DFT results

At the rev-vdW-DF2 level, an ordered monolayer of the thiol C7H8S (R-SH → RS* + ½ H2, R = benzyl) on clean Cu(111) (3.64 molecules per nm², 1 per cell) (remark: not checked against measurements; without the metal adatoms that real thiolates bind) shows a monolayer formation energy per molecule from the uncoated substrate and the vapor (negative values favorable) of -1.56 eV and a reaction energy per unit area relative to the uncoated surface and gas-phase molecules (negative = favorable) of -5.7 eV/nm².

At the optB88-vdW on rev-vdW-DF2 geometries level, an ordered monolayer of the thiol C12H26S (R-SH → RS* + ½ H2, R = dodecyl) on clean Ru(0001) (5.29 molecules per nm², 1 per cell) (remark: not checked against measurements) shows a monolayer formation energy per molecule from the uncoated substrate and the vapor (negative values favorable) of -3.32 eV.

According to optB88-vdW on rev-vdW-DF2 geometries, an ordered monolayer of the phosphonic acid C11H25O4P (R-PO(OH)2 → RPO3H* + ½ H2, R = 11-hydroxyundecyl) on clean Mo(110) (4.09 molecules per nm², 2 per cell) (remark: not checked against measurements) has a monolayer formation energy per molecule from the uncoated substrate and the vapor (negative values favorable) of -4.17 eV.

At the optB88-vdW on rev-vdW-DF2 geometries level, an ordered monolayer of the alkene C8H7F9 (Si-H* + R-CH=CH2 → Si-CH2CH2R*, R = 1H,1H,2H,2H-perfluorohexyl) on Si(100)-(2×1), with one H on each dimer atom (2.26 molecules per nm², 2 per cell) (remark: not checked against measurements) shows a monolayer formation energy per molecule from the uncoated substrate and the vapor (negative values favorable) of -2.12 eV.

According to optB88-vdW on rev-vdW-DF2 geometries, an ordered monolayer of the phosphonic acid C2H7O3P (R-PO(OH)2 → RPO3H* + H*, R = ethyl, H* on a surface anion) on clean α-Al₂O₃(0001) surface (3.41 molecules per nm², 2 per cell) (remark: not checked against measurements; protons moved, so the layer isn't quite the equation's product; includes a rearrangement of the surface) has a monolayer formation energy per molecule from the uncoated substrate and the vapor (negative values favorable) of -3.99 eV.

According to optB88-vdW on rev-vdW-DF2 geometries, an ordered monolayer of the phosphonic acid C18H39O3P (R-PO(OH)2 → RPO3H* + H*, R = octadecyl, H* on a surface anion) on bare rutile SnO2(110) (2.33 molecules per nm², 1 per cell) (remark: not checked against measurements; sensitive to the slab's thickness; protons moved, so the layer isn't quite the equation's product) has a monolayer formation energy per molecule from the uncoated substrate and the vapor (negative values favorable) of -5.78 eV.

According to BEEF-vdW on rev-vdW-DF2 geometries, an ordered monolayer of the thiol C12H10S (R-SH → RS* + ½ H2, R = biphenyl-4-yl) on adsorbate-free TiN(100) (4.48 molecules per nm², 2 per cell) (remark: not checked against measurements) has a monolayer formation energy per molecule from the uncoated substrate and the vapor (negative values favorable) of -1.10 eV and a WF of the uncoated surface of 3.14 eV.

At the optB88-vdW on rev-vdW-DF2 geometries level, an ordered monolayer of the thiol C11H24S (R-SH → RS* + H*, R = undecyl, H* on a surface anion) on adsorbate-free Cu₂O(111) (4.84 molecules per nm², 3 per cell) (remark: not checked against measurements; a non-stoichiometric surface may be more stable; the molecules pull a cation off the surface, and may etch it) shows a monolayer formation energy per molecule from the uncoated substrate and the vapor (negative values favorable) of -2.94 eV.

At the rev-vdW-DF2 level, an ordered monolayer of the thiol C8H18S (R-SH → RS* + H*, R = octyl, H* on a surface anion) on bare rutile TiO2(110) (2.61 molecules per nm², 1 per cell) (remark: not checked against measurements; sensitive to the slab's thickness) shows a monolayer formation energy per molecule from the uncoated substrate and the vapor (negative values favorable) of -1.43 eV and a reaction energy per unit area relative to the uncoated surface and gas-phase molecules (negative = favorable) of -3.7 eV/nm².

At the optB88-vdW on rev-vdW-DF2 geometries level, an ordered monolayer of the phosphonic acid C11H25O4P (R-PO(OH)2 → RPO3H* + ½ H2, R = 11-hydroxyundecyl) on clean Co(0001) (3.17 molecules per nm², 1 per cell) (remark: not checked against measurements) shows a monolayer formation energy per molecule from the uncoated substrate and the vapor (negative values favorable) of -3.07 eV.

According to rev-vdW-DF2, an ordered monolayer of the silanetriol C12H12O3Si (O-H* + R-Si(OH)3 → O-Si(OH)2R* + H2O, R = biphenyl-4-yl) on α-cristobalite SiO2(101) with 4.9 single silanols per nm² (2.45 molecules per nm², 1 per cell) (remark: not checked against measurements; the silanes aren't cross-linked) has a monolayer formation energy per molecule from the uncoated substrate and the vapor (negative values favorable) of -1.38 eV and a reaction energy per unit area relative to the uncoated surface and gas-phase molecules (negative = favorable) of -3.4 eV/nm².

At the r2SCAN+rVV10 on rev-vdW-DF2 geometries level, an ordered monolayer of the thiol C11H25NS (R-SH → RS* + H*, R = 11-aminoundecyl, H* on a surface anion) on bare monoclinic HfO2(-111) (2.29 molecules per nm², 1 per cell) (remark: not checked against measurements) shows a monolayer formation energy per molecule from the uncoated substrate and the vapor (negative values favorable) of -2.76 eV.

According to BEEF-vdW on rev-vdW-DF2 geometries, an ordered monolayer of the phosphonic acid C4H11O3P (R-PO(OH)2 → RPO3H* + ½ H2, R = butyl) on clean W(110) (4.04 molecules per nm², 2 per cell) (remark: not checked against measurements) has a monolayer formation energy per molecule from the uncoated substrate and the vapor (negative values favorable) of -2.41 eV and a WF of the uncoated surface of 5.07 eV.

At the r2SCAN+rVV10 on rev-vdW-DF2 geometries level, an ordered monolayer of the thiol C4H10S (R-SH → RS* + ½ H2, R = butyl) on clean Ir(111) (4.49 molecules per nm², 2 per cell) (remark: not checked against measurements; a thicker slab probably binds a little more strongly) shows a monolayer formation energy per molecule from the uncoated substrate and the vapor (negative values favorable) of -2.13 eV.

At the r2SCAN+rVV10 on rev-vdW-DF2 geometries level, an ordered monolayer of the phosphonic acid C18H39O3P (R-PO(OH)2 → RPO3H* + H*, R = octadecyl, H* on a surface anion) on bare wurtzite ZnO(10-10) (2.98 molecules per nm², 1 per cell) (remark: not checked against measurements) shows a monolayer formation energy per molecule from the uncoated substrate and the vapor (negative values favorable) of -4.87 eV.

At the BEEF-vdW on rev-vdW-DF2 geometries level, an ordered monolayer of the thiol C2H6S (R-SH → RS* + ½ H2, R = ethyl) on clean Ni(111) (3.85 molecules per nm², 1 per cell) (remark: not checked against measurements) shows a monolayer formation energy per molecule from the uncoated substrate and the vapor (negative values favorable) of -1.25 eV and a WF of the uncoated surface of 5.28 eV.

At the rev-vdW-DF2 level, an ordered monolayer of the phosphonic acid C2H7O3P (R-PO(OH)2 → RPO3H* + H*, R = ethyl, H* on a surface anion) on clean (001) surface of monoclinic WO₃ (3.69 molecules per nm², 2 per cell) (remark: not checked against measurements; protons moved, so the layer isn't quite the equation's product) shows a monolayer formation energy per molecule from the uncoated substrate and the vapor (negative values favorable) of -2.10 eV and a reaction energy per unit area relative to the uncoated surface and gas-phase molecules (negative = favorable) of -7.8 eV/nm².